Calculated properties

DFT (PBEsol) gives the SnCdLi(11-20) surface [P6_3/mmc, hexagonal] (9.6 Å film) a surface energy γ of 0.5 J/m2.
revPBE predicts that the FeO(101) surface [P4_2/mmc, tetragonal] (4.8 Å film) (remark: not the ground state; doubtful: it includes the strain energy of another functional's geometry) has a surface energy γ of 0.2 J/m2.
DFT (PBEsol) gives the NiIrSi2(110) surface [Pmm2, orthorhombic] (8.9 Å film) a surface energy γ of 1.3 J/m2.
DFT (PBEsol) gives the Ti2Nb3HfC6(100) surface [C2/m, monoclinic] (13.3 Å film) a surface energy γ of 1.9 J/m2.
DFT (PBE) predicts that the SnSb(100) surface [I-4m2, tetragonal] (11.9 Å film) has a surface energy γ of 0.2 J/m2.
PBEsol+D3(BJ) gives the (11-20) surface of Ga2NAs [P3m1] (7.1 Å film) (remark: doubtful: it includes the strain energy of another functional's geometry) a surface energy γ of 0.5 J/m2.
DFT (PBE) gives the Al4Pt(110) surface [I4/m, tetragonal] (4.4 Å film) (remark: doubtful: it includes the strain energy of another functional's geometry) a surface energy γ of 1.1 J/m2.
DFT (r2SCAN) predicts that the Ga6WTi(010) surface [C2/m, monoclinic] (9.5 Å film) (remark: doubtful: it includes the strain energy of another functional's geometry) has a surface energy γ of 1.5 J/m2.
PET-OMAD-S (machine-learned potential) predicts that the MgBaSi(100) surface [P4/nmm, tetragonal] (6.9 Å film) has a surface energy γ of 0.8 J/m2.
r2SCAN+SOC gives the NiPtSi2(010) surface [Pmc2_1, orthorhombic] (17.3 Å film) (remark: doubtful: it includes the strain energy of another functional's geometry) a surface energy γ of 2.2 J/m2.
DFT (r2SCAN) gives the SnIn6(110) surface [C2/m, monoclinic] (9.7 Å film) (remark: doubtful: it includes the strain energy of another functional's geometry) a surface energy γ of 0.3 J/m2.
MACE-MPA-0 (machine-learned potential) gives the (001) surface of Mg4Sb2O [I4/mmm] (14.4 Å film) a surface energy γ of 0.4 J/m2.
PET-OMat-S (machine-learned potential) gives the ordered HgS0.5Se0.5(010) surface [Cm, monoclinic] (4.3 Å film) a surface energy γ of 0.1 J/m2.
PET-OMat-S (machine-learned potential) predicts that the BaCsI3(001) surface [Pnma, orthorhombic] (10.1 Å film) has a surface energy γ of 0.1 J/m2.
SevenNet-0 (machine-learned potential) gives the (110) surface of B2 YIr [Pm-3m] (9.6 Å film) a surface energy γ of 1.1 J/m2.
PET-OMat-S (machine-learned potential) gives the AlGaIn2N4(11-20) surface [P3m1, trigonal] (8.4 Å film) a surface energy γ of 1.3 J/m2.
MACE-MPA-0 (machine-learned potential) gives the AuSr2C(001) surface [Cmcm, orthorhombic] (7.5 Å film) a surface energy γ of 0.4 J/m2.
RPBE predicts that the α-Zr(10-10) surface [P6_3/mmc, hexagonal] (13.8 Å film) (remark: doubtful: it includes the strain energy of another functional's geometry) has a surface energy γ of 1.5 J/m2. As measured, Zr (α (hcp), P63/mmc) has a mean surface energy of 1.9 J/m².
WC gives the ordered In0.2Ga0.8As(100) surface [Imm2, orthorhombic] (8.3 Å film) (remark: doubtful: it includes the strain energy of another functional's geometry) a surface energy γ of 0.7 J/m2.
MACE-MPA-0 (machine-learned potential) predicts that the (010) surface of TiVO4 [Pc] (9.1 Å film) has a surface energy γ of 0.6 J/m2.
DFT (PBE) gives the (001) face of argutite (GeO2) (7.3 Å film) a surface energy γ of 2.0 J/m2.
TPSS predicts that the ordered Ta0.4Nb0.6N(100) surface [C2, monoclinic] (5.2 Å film) (remark: doubtful: it includes the strain energy of another functional's geometry) has a surface energy γ of 3.3 J/m2.
DFT-LDA predicts that the CoTi(110) surface [Pm-3m, cubic] (16.6 Å film) (remark: doubtful: it includes the strain energy of another functional's geometry) has a surface energy γ of 2.1 J/m2.
PET-MAD-S 1.6 (machine-learned potential) predicts that the α-Bi(0001) surface (15.3 Å film) has a surface energy γ of 0.2 J/m2. In the lab, Bi (phase not stated) shows a mean surface energy of 0.55 J/m² (523 K, approximate value).
PET-OMAD-S+D3(BJ) (machine-learned potential) gives the (11-20) surface of AlB2P3 [P3m1] (6.8 Å film) a surface energy γ of 1.5 J/m2.
LAK gives the (110) surface of Li4NH [I41/a] (8.5 Å film) (remark: doubtful: it includes the strain energy of another functional's geometry) a surface energy γ of 0.8 J/m2.
DFT (PBE) predicts that the NiKS2(001) surface [C2/c, monoclinic] (5.1 Å film) has a surface energy γ of 0.4 J/m2.
PBE+D3(BJ) predicts that the Li(110) surface [Im-3m, cubic] (12.1 Å film) has a surface energy γ of 0.7 J/m2.
DFT (PBE) gives the (11-20) surface of CsLuS2 [R-3m] (4.0 Å film) a surface energy γ of 0.3 J/m2.
PET-OMAD-S+D3(BJ) (machine-learned potential) gives the wurtzite CuCl(11-20) surface [P6_3mc, hexagonal] (7.6 Å film) a surface energy γ of 0.3 J/m2.
DFT (PBEsol) predicts that the wurtzite InN(10-10) surface [P6_3mc, hexagonal] (15.5 Å film) (remark: doubtful: it includes the strain energy of another functional's geometry) has a surface energy γ of 1.4 J/m2.
DFT-LDA predicts that the ordered Cd0.5Zn0.5O(11-20) surface [P3m1, trigonal] (6.8 Å film) (remark: doubtful: it includes the strain energy of another functional's geometry) has a surface energy γ of 1.1 J/m2.